Simulation summary

1. splitting of chemisorbed NH₂ into adsorbed NH and a hydrogen adatom on Al-terminated Ni₂Al₃(101̄1): rev-vdW-DF2 length of the breaking N-H bond in the transition state 1.53 Å, ν_imag of the transition state (magnitude, slab frozen) 1297 cm-1, transition-state net Bader charge of the adsorbate -1.93 e, zero-point energy correction to the forward activation energy -0.24 eV